{"compound": "wurtzite GaN", "system": "Ca_Ga–Fe_Ga, charge 0, spin 2, about Cs symmetry, nucleus: Ga with 4 N at 1.94 to 1.97 Å, 3.16 Å from the atom with the most spin, mean of 2 alike", "method": "HSE", "e²qQ/h for ⁶⁹Ga [MHz]": 7.57, "EFG asymmetry parameter η": 0.69, "spin-up minus spin-down electron count in the atom's Voronoi cell [electrons]": 0.009, "net s-electron spin within the atom's projector augmented-wave sphere [electrons]": 0.002, "site-projected net spin of p character (PAW sphere) [electrons]": 0.005, "N_d↑ − N_d↓ in the atom's PAW sphere [electrons]": 0.003}